TiMo3S2Te6 in Pm, No. 6, substitutional iron impurity at the molybdenum site (Fe_Mo) (next to 2 S and 4 Te), 1 in 6
functional: rVV10
substitution energy: 1.54 eV

t-LaVO4, substitutional sodium impurity at the vanadium site (Na_V), 1 in 6
functional: HSE06 hybrid DFT
remark: doubtful: two programs disagree under PBEsol
substitution energy: 9.94 eV

hexagonal TiB2, substitutional indium impurity at the titanium site (In_Ti), 1 in 8
functional: GGA-PBEsol
substitution energy: 6.89 eV

Pt7Sn in Fm-3m, Pd substituting for Pt (next to 12 Pt), 1 in 28
functional: r2SCAN meta-GGA
substitution energy: -0.10 eV

Ga3AlAs2Sb2 in Pm, No. 6, substitutional indium impurity at the gallium site (In_Ga) (site 3 of 3), 1 in 12
functional: PET-OMAD-S (machine-learned potential)
substitution energy: 0.41 eV

TaSe3 in P21/m, Pt substituting for Ta (site 2 of 2), 1 in 8
functional: TM
remark: doubtful: it includes the strain energy of another functional's geometry
substitution energy: 3.15 eV

γ-InSe in R3m, No. 160, substitutional aluminum impurity at the selenium site (Al_Se) (site 2 of 2), 1 in 14
functional: HSE06+D3(BJ)
remark: doubtful: it includes the strain energy of another functional's geometry
substitution energy: 3.87 eV

Ca3Al2P4 in C2/c, As substituting for P (6-fold site), 1 in 16
functional: GGA-PBEsol
substitution energy: 0.28 eV